First-principles data

VASP (PBEsol with hybrid band edges) predicts that GaAs:Be (N_Be = 10^19.85 cm⁻³, T_growth = 850 °C, anion share = 0.5) (remark: in holes, at the solubility limit) has a log10 doping limit (cm⁻³) of 20.03.
Our DFT code (r2SCAN) predicts that Al-doped 4H-SiC (10^19.5 cm⁻³) grown at 1200 °C with an anion share of 1 (remark: in holes, at the solubility limit) has a log10 doping limit (cm⁻³) of 18.59.
VASP (PBEsol with hybrid band edges) gives lithium-doped MgTe containing 48 mol% ZnTe, with a dopant concentration of 10^18 cm⁻³, grown at 500 °C and anion share 1 (remark: in holes, at the solubility limit) a log10 doping limit (cm⁻³) of 14.14.
VASP (PBEsol with hybrid band edges) predicts that GaSb:Cd (N_Cd = 10^18.92 cm⁻³, T_growth = 400 °C, anion share = 0.5) (remark: in holes, at the solubility limit) has a log10 doping limit (cm⁻³) of 19.14.
Our DFT code (r2SCAN) predicts that (Ta, O)-codoped MoSe2 (10^20.7 and 10^16.3 cm⁻³, respectively) grown at 1100 °C with anion share 0 under a hydrogen partial pressure of 10^−4 bar and post-annealed at 675 °C (remark: in holes, at the solubility limit) has a log10 doping limit (cm⁻³) of 20.98.
Our DFT code (r2SCAN) predicts that WS2, doped with 10^19.5 cm⁻³ Nb, grown at 1100 °C with anion share 0.85 (remark: in holes, at the solubility limit) has a log10 doping limit (cm⁻³) of 20.87.
VASP (PBEsol with hybrid band edges) gives WSe2 with 30% WS2, doped with 10^19.7 cm⁻³ Ta, grown at 950 °C with anion share 0.7 (remark: in holes, at the solubility limit) a log10 doping limit (cm⁻³) of 20.62.
HSE (33% exact exchange) defect energies in mass action predicts that SnS:Na (N_Na = 10^18.68 cm⁻³, T_growth = 340 °C, anion share = 1) (remark: in holes, at the solubility limit) has a log10 doping limit (cm⁻³) of 19.20.
Our DFT code (r2SCAN) gives silicon containing 10^19.15 gallium atoms per cm³, grown in a 10^−3.5 bar hydrogen atmosphere at 1200 °C and then heat-treated at 400 °C (remark: in holes, at the solubility limit) a log10 doping limit (cm⁻³) of 20.51.
Our DFT code (r2SCAN) predicts that MoS2–WS2 alloy (50% WS2) doped with Ti to 10^19.1 cm⁻³, grown at 900 °C, anion share 0.4 and a hydrogen partial pressure of 10^−3.5 bar, with a post-growth anneal at 425 °C (remark: hydrogen from H2 or its compound with the anion, whichever gives it the lower chemical potential; in holes, at the solubility limit) has a log10 doping limit (cm⁻³) of 17.66.
VASP (PBEsol with hybrid band edges) predicts that GaAs–GaP alloy (42% GaP) doped with Zn to 10^19.3 cm⁻³, grown at 1000 °C, anion share 0.6 and a hydrogen partial pressure of 10^−1 bar, with a post-growth anneal at 475 °C (remark: in holes, at the solubility limit) has a log10 doping limit (cm⁻³) of 19.74.
VASP (PBEsol with hybrid band edges) gives Tl-doped SnS (10^18.53 cm⁻³) grown at 400 °C with an anion share of 1 (remark: in holes, at the solubility limit) a log10 doping limit (cm⁻³) of 20.21.
VASP (PBEsol with hybrid band edges) predicts that MoS2–WS2 alloy (25% WS2) doped with Nb to 10^18.5 cm⁻³, grown at 800 °C, anion share 0 and a hydrogen partial pressure of 10^−4 bar, with a post-growth anneal at 675 °C (remark: hydrogen from H2 or its compound with the anion, whichever gives it the lower chemical potential; in holes, at the solubility limit) has a log10 doping limit (cm⁻³) of 18.41.
VASP (PBEsol with hybrid band edges) predicts that MoTe2, doped with 10^20.35 cm⁻³ Nb, grown at 800 °C with anion share 0.6 and 10^−4 bar of hydrogen, annealed at 675 °C (remark: in holes, at the solubility limit) has a log10 doping limit (cm⁻³) of 20.88.
HSE06 defect energies in mass-action equilibrium predicts that CuScO2 doped to 10^18 cm⁻³ with magnesium, grown at 510 °C in 10^−1.5 bar of hydrogen with anion and copper shares of 0.53 and 1 respectively, and subsequently annealed at 510 °C (remark: hydrogen from H2 or its compound with the anion, whichever gives it the lower chemical potential; in holes, at the solubility limit) has a log10 doping limit (cm⁻³) of 17.53.